Computed values

W(110) with 3.5 F per nm² on its terrace, etch step *WF3 + *F → WF4(g) (the W is an adatom, and takes F from the terrace), 1.13 nm² cell / rev-vdW-DF2//r2SCAN+rVV10 (remark: not checked against measurements) / E_act: 0.94 eV / energy barrier of the back reaction from the adsorbed products: 0.73 eV
Be/Hf co-substituted wurtzite AlN with cation-site fractions of 16.7% Be and 16.7% Hf, stress-free, one quasi-random Al32Be8Hf8N48 cell / DFT (PBEsol) (remark: the same calculation in r2SCAN+rVV10 missed its lab check) / kt²: 15.9 %
amorphous In-Ga oxide (In:Ga = 3:1), O atom (bonded to 2 In and 1 Ga; 3.65 Å from the defect) at an O vacancy holding one H (charge +1; as H on metal; the missing O was bonded to 3 In and 1 Ga; nearest metals Ga at 1.7 Å, In at 2.2 Å, In at 2.5 Å, Ga at 3.3 Å and In at 3.4 Å) / r2SCAN meta-GGA (remark: such values missed their lab check; a learned potential made the glass) / C_Q (e²qQ/h) of ¹⁷O: 4.59 MHz / quadrupolar asymmetry parameter η_Q: 0.47
zinc blende boron phosphide, substitutional Ta impurity at the B site, charge +2, Ta relaxed off the site, no free-carrier scattering / HSE06 (partly with r2SCAN force constants) + T-matrix and Boltzmann transport (remark: the same calculation in r2SCAN missed its lab check on dopants that give free carriers; from a small supercell, whose images affect the defect strongly) / κ_lat(300 K) at a defect concentration of 1×10¹⁷ cm⁻³: 525 W/m-K / lattice thermal conductivity at 300 K for a defect concentration of 1 × 10¹⁸ cm⁻³: 467 W/m-K / k_L (300 K, defect conc. 1e19 cm⁻³): 299 W/m-K / 300 K lattice thermal conductivity at a defect density of 1E20 cm-3: 104 W/m-K
HfO₂(-111) (monoclinic, fluorinated, F coverage 18.3 nm⁻²), surface Hf atom (bonded to 5 F and 3 O; 1.8 Å below the surface's top heavy atom; one of 3 alike) / r2SCAN on r2SCAN+rVV10 geometries (remark: the surface is metastable, as it has a lower form) / Bader effective charge of hafnium in the ground state: 2.75 e / QTAIM charge of Hf in the presence of the core hole, including the hole's charge: 2.96 e
oxygen vacancy in amorphous indium–gallium–zinc oxide (In:Ga:Zn atomic ratio 2:1:1), Fermi level at the conduction band minimum, against ½O2 / HISS (remark: a learned potential made the glass; not checked against measurements) / standard deviation over samples of the lowest formation energy among all sites, charge +2: 0.13 eV / standard deviation over samples of the lowest formation energy among all sites, charge 0: 0.26 eV
SiO2 on Si0.75Ge0.25(001) strained to Si, mean line of the regular O atoms inside the amorphous SiO2 in a stack / r2SCAN ΔSCF on HSE06 geometries (remark: one small model of the interface; the alloy is an ordered stand-in) / O 1s binding energy relative to the Si₀.₇₅Ge₀.₂₅ VBM, calibrated to one measured peak: 532.88 eV
a free-standing (111) film of 5 cation layers cut from polar orthorhombic (Pca21) ZrO2, polar axis c, in-plane lattice relaxed, with areas as cut, bare / one-shot HSE06 on r2SCAN+rVV10 orbitals and geometries (remark: this method missed its lab check; the k-mesh can miss a band edge) / ionization energy (IE) from the bulk VBM at the face with positive polarization charge: 7.40 eV / ionisation potential from the bulk valence band maximum at the negatively polarised face: 8.96 eV
pristine Pt(111), reaction Ru(tmm)(CO)3 → Ru(tmm)(CO)2* + CO* (Ru(tmm)(CO)3 = tricarbonyl(trimethylenemethane)ruthenium) at a full inhibitor layer of aniline (bound by aniline → aniline*; 1.8 per nm²), 1.67 nm² cell, gas at 10 Pa / transition-state theory on r2SCAN+rVV10 (remark: not checked against measurements; from a constrained structure, not a true saddle; the inhibitors move aside, over an unknown barrier; the top may be a constrained point on the way into the layer; with estimated vibrations) / log₁₀ of the net reaction rate per surface site (s⁻¹) at 150 °C, side reactions ignored: 0.7 / log₁₀ of the net reaction rate per surface site (s⁻¹) at 250 °C, side reactions ignored: 0.2 / log₁₀ of the net reaction rate per surface site (s⁻¹) at 350 °C, side reactions ignored: -0.1
Ti interstitial in a-NbN, relaxed from the largest voids, mean over sites / RPBE on r2SCAN geometries (remark: not checked against measurements; a learned potential made the glass; the glass settled further at some sites) / incorporation energy with respect to bulk Ti: -1.13 eV
electron-impact cracking of SiHFBr gas to SiHBr⁺ + F + 2e⁻ / B2GP-PLYP-D3(BJ)//ωB97X-D3(BJ) (remark: not checked against measurements) / thermochemical onset at 0 K: 13.99 eV
wurtzite AlN (P63mc), vacancy of Al, charge 0, spin 3/2, about C3v symmetry, nucleus: Al with 4 N at 1.86 to 1.91 Å, 3.13 Å from the atom with the most spin, mean of 3 alike / DD-PBE0 on HSE06 geometries (remark: the isotropic part lacks core polarization) / a_iso(²⁷Al): -6.76 MHz / ²⁷Al anisotropic hyperfine constant b (A∥ = a + 2b): 0.33 MHz
model of the nitrided Si(110)–SiO₂ interface, Si atom (bonded to 3 Si at 2.35 to 2.37 Å; 0.0 Å from the defect's centre; 0.6 Å into the Si from the interface) at a Si dangling bond (backed by three Si, a centre of the Pb family) (charge -1; 0.6 Å into the Si from the interface) in a stack / r2SCAN ΔSCF on HSE06 geometries (remark: atoms' shifts narrowly missed their lab check; one small model of the interface; the frozen core made Si's shifts 12% too large in test molecules) / Si 2p core-level binding-energy shift ΔE_B from the average peak position inside the pristine silicon: -1.47 eV
hydrogenated amorphous carbon (a-C:H) with 36% H (modelled as C96H54), one HF molecule, at one cell's lowest site, centred 2.1 Å from the nearest atom of the undisturbed glass, closest contact H to C 1.97 Å, at rest / r2SCAN+rVV10 (remark: the glass is a bond-switching model) / net Bader charge on the molecule: -0.09 e / molecular bond length: 0.962 Å / largest shift in position of a host atom: 0.05 Å / distortion energy of the glass matrix: 0.01 eV
amorphous InGaZnO_x (In/Ga/Zn molar ratio 3/1/1), O atom (neighbours Zn at 2.02 Å (which has 4 O), In at 2.06 Å (4 O), In at 2.22 Å (6 O), Zn at 2.22 Å (5 O); 2.63 Å from the defect) at an O vacancy holding two H (charge 0; as two H on metals; the missing O was bonded to 1 In and 3 Zn; nearest metals Zn at 1.9 Å, Zn at 2.1 Å, In at 2.1 Å, Zn at 2.8 Å and Zn at 3.3 Å) / r2SCAN ΔSCF (remark: not checked against measurements; a learned potential made the glass) / O 1s BE shift vs. mean O BE of the defect-free film: -0.01 eV
C54 titanium disilicide (#70), diffusion of Ti-site In via Ti vacancies, path: the lowest for long-range travel along one line / DFT (PBEsol) (remark: not checked against measurements) / migration energy ΔE_m: 4.13 eV